Compound & Symmetry & System & Theory & Remark & Result \\
\hline
Rh(acac) adsorbed on Rh(100) & - & acac: acetylacetonate & RPBE//rev-vdW-DF2 & the same calculation in rev-vdW-DF2 missed its lab check & formation energy (against Rh(s), CH4(g), H2O(g) and H2(g)) 6.95 eV \\
C on N's site with added H near the interface of pseudomorphic Al0.25Ga0.75N on GaN(0001) & - & 4.2 Å into the GaN from interface 1, the Ga face, (0001), of GaN against Al0.25Ga0.75N & HISS & one site in one model; shallow levels aren't counted & stable charge across the gap of GaN 0.00 e \\
cleavage of bromine from surface-bound SiBr$_3$N(CH$_3$)$_2$, with SiBr$_2$N(CH$_3$)$_2$ and Br both staying adsorbed, on Mo$_5$Si$_3$(110) terminated by silicon & - & - & rev-vdW-DF2 & this method missed its lab check & activation barrier from the adsorbed reactant 0.29 eV; energy of the transition state relative to the gas-phase reactant -0.38 eV \\
α-cristobalite SiO$_2$(101) slab with single (Q3) silanols at a coverage of 4.9 nm⁻² & - & C atom (in CH4Al; bonded to 3 H and Al) of the adsorbed product of the step O-AlMe(OiPr)* → O-AlHMe* + Me2C=O (earlier: AlMe2(OiPr) monomer binds at O-H and loses Me as CH4), coverage 0.61 per nm² & r2SCAN ΔSCF on r2SCAN+rVV10 geometries & not checked against measurements; the product may have lower forms & core-level C 1s binding-energy shift (relative to C bonded to 3 H and Al in gaseous AlMe2(OiPr)) -0.66 eV; initial-state part of the C 1s shift (relative to C bonded to 3 H and Al in gaseous AlMe2(OiPr)) -0.16 eV; final-state (screening) part of the C 1s shift (relative to C bonded to 3 H and Al in gaseous AlMe2(OiPr)) -0.50 eV \\
monoclinic HfO$_2$ & - & interstitial H adjacent to an Y-on-Hf substitution, net spin 1 μB at charge -1 and 0 μB at charge -2, in a metastable form at charge -1 & r2SCAN + one-dimensional multiphonon theory with HSE06 coupling & one charge is never the lowest (negative U); the pair isn't bound at some charges; depends on where the coupling is taken; such values missed their lab check badly, and real capture can be far faster & direct multiphonon capture cross-section at 300 K (electron capture at charge -1) 2.7e-17 cm² \\
molybdenum thermal ALD on the Mo(321) surface by alternating Mo(CO)6 and O3 pulses & - & doses: 10 Pa for 2 s then 100 Pa for 10 s, with 5 s purges & a mean-field microkinetic model on RPBE//rev-vdW-DF2 (worse than guessing on published processes) & this model missed its lab check; the growth of metal is probably false, as such processes give oxides; every site acts as a step edge in the model; the model has no sink for the precursor's carbon, so any that stays limits growth; saturation is unsure, as dense layers rebuild the surface; unlimited, CVD-like growth from an endless supply of gas; the precursor alone deposits more if its residues can form a compound & net Mo growth per cycle (100 °C) 350 atoms/nm² \\
monoclinic ZrO$_2$ & - & Ge-on-Zr substitution adjacent to a C-on-O substitution, in its lowest form at each charge & HSE & its two charges lie on unlike sites or axes; not checked against measurements & transition level above the valence band top at a hydrostatic volume change of -1.5% (+2/-2) 3.340 eV; transition level above the valence band top at a hydrostatic volume change of +1.5% (+2/-2) 3.350 eV; transition level above the valence band top at -2% biaxial strain in the (001) plane (+2/-2) 3.480 eV; transition level above the valence band top at +2% biaxial strain in the (001) plane (+2/-2) 3.293 eV; transition level above the valence band top at -1% strain under uniaxial stress along [100] (+2/-2) 3.396 eV; transition level above the valence band top at +1% strain under uniaxial stress along [100] (+2/-2) 3.280 eV \\
zinc blende ZnO with Se on 4.17% of the anion sites & - & stress-free, Zn48O46Se2 cell & r2SCAN+rVV10 & - & mean Bader charge of Zn 1.26 e; mean Bader charge of O -1.28 e; mean Bader charge of Se -0.87 e \\
initially bare monoclinic WO3(001), after adsorbing 1.8 HBr per nm² & - & removal of one surface atom as WO2Br2(g), 1.08 nm² cell & HSE06//r2SCAN+rVV10 & not checked against measurements; an upper bound & removal energy (at the easiest site found, with any ligands taken from the surface) 2.81 eV \\
reaction N2H4* → 2 NH2* on Ru(10-15) precovered with 2.4 Me-amd per nm² & - & 1.69 nm² cell, Me-amd: N,N'-dimethylacetamidinate & rev-vdW-DF2 & this method missed its lab check on clean surfaces' barriers; the clean surface's cell may differ in width & energy of the transition state less that on the clean surface, both relative to the gas 0.64 eV \\
an extra Sr atom in amorphous AlN & - & charge +2, mean over cells & HSE06 on r2SCAN geometries & not checked against measurements; a learned potential made the glass; a lower path may be missing & barrier to migrate 10 Å from its lowest site 4.25 eV \\
polar orthorhombic (space group No. 29) HfO$_2$ with Mg on 3.12% of cation sites, compensating V_O on 1.56% and uncompensated V_O on 3.12% of O sites & - & stress-free, one quasi-random Hf31MgO61 cell & GGA-PBEsol & not checked against measurements & Hill bulk modulus 207 GPa; Hill shear modulus 102 GPa \\
amorphous oxide of In and Ga in the atomic ratio 1:2 & - & Ga atom (bonded to 6 O at 1.91 to 2.29 Å), defect-free, quenched sample 3 & HSE06 on r2SCAN geometries & such values missed their lab check; a learned potential made the glass & quadrupole coupling C_Q of ⁷¹Ga -8.1 MHz \\
Au at the coincidence boundary between Mo (110) and Ru (0001) & - & substituting for Mo 1.2 Å from the interface plane, one solute atom per 1.05 nm², matched at 15:16 surface cells, rotated by 24.7°, Ru strained by 3% and 0.9% & r²SCAN & not checked against measurements; an idealized interface, with no sites tried inside the Ru & segregation energy from a substitutional site in bulk Mo (negative if bound) -0.52 eV \\
4H-SiC & - & Ti-on-Si substitution adjacent to a S-on-C substitution, 4H polytype, charge +2, on the C site with 4 Si at 1.89 Å and the Si site with 4 C at 1.88 to 1.89 Å, atom: C with 3 Si at 1.85 to 1.89 Å and 1 Ti at 1.97 Å, 2.0 Å from the defect & r²SCAN & - & Bader charge of C (ground state) -2.46 e; change in the Bader charge of C (from the perfect crystal) 0.27 e \\
(0001) surface of α-Al$_2$O$_3$, hydroxylated with 15.3 bridging OH per nm² & - & reaction O-H* + Ta(OEt)5 → O-Ta(OEt)4* + EtOH (first ligand exchange), 1.37 nm² cell & r2SCAN+rVV10 & this method missed its lab check on barriers; crowded by its periodic images & activation barrier (from the adsorbed state) 0.59 eV; transition-state energy (relative to the separated reactants) -1.53 eV; reverse barrier (from the adsorbed products) 0.58 eV \\
the aqueous oxidation of the Ge-Ge bond of GeH2(OH)-GeH3 (a cluster model of germanium) by peracetic acid with HF & - & 3 further explicit waters, etchant at 1 mol/L, its parts already together, multistep oxidation & ωB97M-V/C-PCM//B3LYP-D4 & this method missed its lab check & Gibbs energy of the reactant complex relative to the separated reactants (25 °C) 33.1 kJ/mol; Gibbs energy of the first transition state relative to the separated reactants (Ge-O forms and 2 H transfers, 25 °C) 57.8 kJ/mol; Gibbs energy of the intermediate relative to the separated reactants (adduct, 25 °C) 23.0 kJ/mol; Gibbs energy of the product complex relative to the separated reactants (25 °C) -361.8 kJ/mol \\
hexagonal La$_2$O$_3$ & #164 & C-on-O substitution, net spin 2 μB at charge 0 and 1 μB at charge -1 & HSE & - & mass-weighted displacement ΔQ between the charge states (0/-1) 2.45 amu^½ Å; largest displacement of an atom between the charge states (0/-1) 0.08 Å \\
amorphous indium gallium zinc oxide with an atomic ratio of In:Ga:Zn = 3:1:1 & - & O atom (bonded to 4 In; 3.51 Å from the defect) at an O vacancy holding one H (charge -1; as H on metal; the missing O was bonded to 4 In; nearest metals In at 2.2 Å, In at 2.3 Å, In at 2.5 Å, In at 2.6 Å and Ga at 3.5 Å) & LAK on r2SCAN geometries & such values missed their lab check; a learned potential made the glass; it may ionize in a larger cell; metals trap two of the electrons, and in HSE06 such forms are almost never as stable as charge +1 & quadrupole coupling C_Q of ¹⁷O -1.87 MHz \\
clean p(2×2)-reconstructed Si(100) surface with asymmetric dimers & - & band of the antisymmetric Si-C stretch of CH3 bonded to Si (mixed with the rock of CH3 bonded to Si; 2 modes per cell) at the reacting site after the step SiMe3(NMe2) → SiMe3* + NMe2*, 1.2 nm² cell & GGA-PBEsol & not checked against measurements; the product may have lower forms & infrared intensity (per cell, field normal to the surface) 0.0 km/mol \\
ZnInGaO4 & R3m & Sc on Zn's site, ordered model, charge +1, no free-carrier scattering, 1e20 defects/cm³, 300 K, relaxation-time approximation & PBEsol (partly with r2SCAN force constants) + T-matrix and Boltzmann transport & the same calculation in r2SCAN missed its lab check on dopants that give free carriers; the defect's scattering is probably a little low; the real, disordered material conducts heat much less well & phonon mean free path (below which 50% of the heat is carried) 180 nm \\
phosphorus substituting for silicon at the B20 CoSi(001)–O-terminated α-quartz SiO$_2$(0001) coincidence interface & - & one solute atom per 1.54 nm², matched at 8:7 surface cells, rotated by 0°, SiO2 strained by 2.9% and 1.8% & r²SCAN & not checked against measurements; an idealized interface, with no sites tried inside the SiO2; the partner has distorted; r2SCAN probably overstates its magnetism; the host has moments that may be an artifact; the interface was relaxed in a higher electronic state & segregation energy from a substitutional site in bulk CoSi (negative if bound) (most stable site) -0.82 eV \\
Mn substituting for Si at the coincidence interface of tetragonal MoSi2(110) with Ti-terminated TiN(111) & - & one solute atom per 0.71 nm², matched at 4:9 surface cells, rotated by 0.1°, TiN strained by 0.9% and 0.6% & RPBE & the same calculation in r2SCAN missed its lab check; an idealized interface, with no sites tried inside the TiN; the conductor would break within itself first & Rice-Wang change in the work of separation per solute atom (negative if embrittling) (solute on the TiN fracture surface) 0.73 eV \\
Ir(111)-(2×2) with 0.25 ML of O in fcc sites & - & C atom (bonded to H and 2 C, and to O of the surface) of intact adsorbed CpH, coverage 0.98 per nm² & r2SCAN ΔSCF on r2SCAN+rVV10 geometries & not checked against measurements; a bond of the surface opens & core-level C 1s binding-energy shift (relative to C bonded to H and 2 C in gaseous CpH, 1.35 and 1.50 Å from its heavy neighbours, after adding the adsorbate-free surface's work function) 1.03 eV; initial-state part of the C 1s shift (relative to C bonded to H and 2 C in gaseous CpH, 1.35 and 1.50 Å from its heavy neighbours, after adding the adsorbate-free surface's work function) 3.10 eV; final-state (screening) part of the C 1s shift (relative to C bonded to H and 2 C in gaseous CpH, 1.35 and 1.50 Å from its heavy neighbours, after adding the adsorbate-free surface's work function) -2.07 eV \\